- La2Mn2Si2N (C2/m), elements: La and Mn: r²SCAN lowest La–Mn antisite pair formation energy 4.30 eV